Computed values

a-In-Zn-O (cation ratio In:Zn = 1:1), Zn atom (bonded to 4 O; 3.58 Å from the defect) at an O vacancy holding one H (charge +1; as H on metal; the missing O was bonded to 1 In and 2 Zn; nearest metals Zn at 1.7 Å, Zn at 1.9 Å, In at 2.2 Å, Zn at 3.3 Å and Zn at 3.5 Å) by LAK on r²SCAN geometries (remark: such values missed their lab check; a learned potential made the glass) → quadrupole coupling C_Q of ⁶⁷Zn 23.6 MHz
a-InGaZnO (In:Ga:Zn = 1:3:6), Zn atom (bonded to 5 O; 2.29 Å from the defect) at an O vacancy with one H 3.7 Å away (charge -1; as H on metal; the missing O was bonded to 1 Ga and 3 Zn; the metals nearest to the vacant site are Ga at 1.3 Å, Ga at 1.7 Å, Zn at 2.3 Å, Zn at 3.3 Å and Zn at 3.4 Å) by HSE06 on r²SCAN geometries (remark: such values missed their lab check; a learned potential made the glass; metals trap two of the electrons, and in HSE06 such forms are almost never as stable as charge +1) → quadrupole coupling C_Q of ⁶⁷Zn 18.4 MHz
a-In-Zn-O (cation ratio In:Zn = 1:3), Zn atom (bonded to 4 O; 2.91 Å from the defect) at an O vacancy (charge +2; the missing O was bonded to 2 In and 2 Zn; nearest metals Zn at 2.1 Å, Zn at 2.5 Å, In at 2.5 Å, Zn at 2.9 Å and In at 2.9 Å) by HSE06 on r²SCAN geometries (remark: such values missed their lab check; a learned potential made the glass; includes a lasting rearrangement of the glass) → quadrupole coupling C_Q of ⁶⁷Zn -19.8 MHz
a-InGaZnO (In:Ga:Zn = 2:1:3), Zn atom (bonded to 4 O at 1.95 to 2.04 Å), defect-free, quenched sample 4 by r²SCAN (remark: such values missed their lab check; a learned potential made the glass) → quadrupole coupling C_Q of ⁶⁷Zn -13.1 MHz, field-gradient asymmetry η 0.58